Computed values

Within optB86b-vdW, TeSe2 (C2) (-0.8% uniaxial strain along [010]) (remark: doubtful: it relaxed to a cell whose proportions differ from the given one's by over 8%) is found to have a lowest zone-center optical phonon frequency (negative if imaginary) of 91.76 1/cm.